DFT results

r²SCAN predicts that V3Rh3Pd2 in Pmmm has a formation energy of -0.3 eV/atom.
r²SCAN gives the Sr-Ir-Al compound SrIr₂Al₂ in P4/nmm, tetragonal a formation energy of -0.8 eV/atom.